HISS predicts that a Ge substitutional on Y in cubic yttrium oxide (space group Ia3̄) (Y site in a shell of 6 O, mean radius 2.28 Å, charge states 0 and -1 with net moments of 1 μB and 0 μB respectively) (remark: one charge is never the lowest (negative U); this method missed its lab check) has an acceptor ionization energy (-/0) of 3.72 eV and an Ec − ε(-/0) of 2.70 eV.
LAK with a full core hole on r2SCAN geometries predicts that an O atom (neighbours Ga at 1.81 Å (which has 4 O), Zn at 1.85 Å (4 O), Zn at 1.91 Å (4 O)) in amorphous Ga-Zn oxide (Ga:Zn = 1:1) (defect-free, quenched sample 8, 1 eV broadening, energy scale calibrated to ZnO's measured peak) (remark: such values missed their lab check; a learned potential made the glass) has a X-ray absorption onset E_onset at the O K edge (0.25 Mb criterion) of 532.22 eV, an O K-edge absorption centroid position in the 528–548 eV window of 538.90 eV, an O K-edge XANES peak energy (peak 1 of 3) of 535.7 eV, an O K-edge NEXAFS peak energy (2nd peak out of 3) of 540.6 eV and a hν at O K-edge XAS peak 3 of 3 of 543.4 eV.
HSE06 gives a complex of a Be substitutional on Ga and a Fe substitutional on Ga in β-gallium oxide (space group C2/m) (charge -1, spin 5/2, on the Ga site with 4 O at a mean 1.84 Å and the Ga site with 6 O at a mean 2.00 Å, about C1 symmetry, nucleus: O with 3 Ga at 1.86 to 2.08 Å and 1 Fe at 2.07 Å, 2.07 Å from the atom with the most spin) a spin-up minus spin-down p occupation in the atom's PAW sphere of 0.063 electrons.
rev-vdW-DF2 predicts that substitutional B on one Al site 2.9 Å below the Al-terminated NiAl(100) surface has a B z-coordinate relative to the top atoms of the clean slab (positive towards vacuum) of -3.36 Å, an off-site displacement of B of 0.56 Å, a nearest B–Ni separation of 2.11 Å, a nearest B–Al separation of 2.42 Å, a net charge on boron (Bader partitioning) of -0.26 e and a maximum host-atom displacement Δr_max of 0.67 Å.
r2SCAN predicts that an O atom (bonded to 2 Ga and 1 Zn; 3.83 Å from the defect) at interstitial H (charge +1; as a hydroxyl; nearest metals Ga at 2.4 Å, Zn at 2.5 Å, Ga at 2.5 Å, Ga at 2.6 Å and Zn at 3.3 Å) in amorphous Ga-Zn oxide (Ga:Zn = 2:1) (remark: not checked against measurements; a learned potential made the glass; without the cell's charged background, about 0.2 eV higher per unit of positive charge; with the core hole its sign may differ) has an initial-state O 1s core-level shift (CLS) from the mean O binding energy in the defect-free film of -0.06 eV and a change in the atom's initial-state O 1s binding energy on introducing the defect of 0.23 eV.
ωB97X-D3(BJ) predicts that the gas-phase protonolysis TS for Sn(CH₃)₄ + HCOOH → Sn(HCOO)(CH₃)₃ + CH₄ (reaction path with spin multiplicity 1) has an incipient H–C bond distance of 1.33 Å and a Mayer bond order between the bond-forming H and C atoms of 0.50.
r2SCAN ΔSCF on r2SCAN+rVV10 geometries predicts that a C atom (bonded to H, 2 C and Pt) of intact adsorbed Pt(MeCp)Me3 on clean Co(0001) surface (surface coverage 1.19 nm⁻²) (remark: its lab check passed, but had no case like this; at best metastable, as a reacted form is lower) has an EB(C 1s) (EF = 0, calibrated to one experimental line) of 284.85 eV.
r2SCAN predicts that an O atom (neighbours Ga at 1.95 Å (which has 4 O), Ga at 1.99 Å (4 O), Zn at 2.11 Å (5 O), In at 2.33 Å (5 O); 1.64 Å from the defect) at an O vacancy (charge +2; the missing O was bonded to 2 In, 1 Ga and 1 Zn; nearest metals Ga at 1.6 Å, Zn at 1.9 Å, In at 2.5 Å, In at 2.7 Å and In at 3.3 Å) in amorphous In-Ga-Zn oxide (In:Ga:Zn = 2:1:2) (remark: not checked against measurements; a learned potential made the glass; includes a lasting rearrangement of the glass; without the cell's charged background, about 0.2 eV higher per unit of positive charge; with the core hole its sign may differ) has an initial-state O 1s core-level shift (CLS) from the mean O binding energy in the defect-free film of 0.85 eV and a change in the atom's initial-state O 1s binding energy on introducing the defect of 0.58 eV.
DD-RSH-CAM predicts that a vanadium substitutional on Li in rhombohedral lithium niobate (space group R3c) has a shortest V–O bond length, q = +1 of 2.11 Å, a V dopant offset from the lattice site at q = +1 of 0.16 Å, a shortest V–O bond length, q = 0 of 2.10 Å, a V dopant offset from the lattice site at q = 0 of 0.15 Å, a shortest V–O bond length, q = -2 of 2.10 Å and a V dopant offset from the lattice site at q = -2 of 0.27 Å.
HSE06//r2SCAN+rVV10 gives the reaction I(g) → I(surface) on germanium (100) surface, initially bare with p(2×2) buckled dimers, with 1.6 × 10¹⁴ I atoms/cm² adsorbed (surface unit cell of 1.28 nm²) (remark: r2SCAN+rVV10 missed its lab check on metals) an average reaction energy from zero to this coverage of -2.52 eV.
r2SCAN gives an In atom (bonded to 6 O; 3.50 Å from the defect) at an O vacancy (charge +2; the missing O was bonded to 3 In; nearest metals In at 2.4 Å, In at 2.5 Å, Zn at 2.8 Å, In at 3.2 Å and In at 3.4 Å) in In-Zn-O in the amorphous phase (In:Zn at. ratio 2:1) (remark: not checked against measurements; a learned potential made the glass; without the cell's charged background, about 0.2 eV higher per unit of positive charge; with the core hole its sign may differ) an initial-state In 1s core-level shift (CLS) from the mean In binding energy in the defect-free film of 0.31 eV and a change in the atom's initial-state In 1s binding energy on introducing the defect of 0.12 eV.
rev-vdW-DF2 on r2SCAN+rVV10 geometries gives the reaction Nb-O + H2 → Nb-H + H-O of one molecule with one Nb-O bond in amorphous Nb2O5 (lowest found in a search over such bonds) (remark: barely checked against measurements; a learned potential made the glass; probably about 0.2 eV too low, to judge by coupled cluster on molecules; the search is unsure in glasses with a metal; reducing the cations instead may be far more favourable; the attacked bond doesn't fully break) a transition state energy ETS (referenced to the free gas and pristine glass) of 0.69 eV.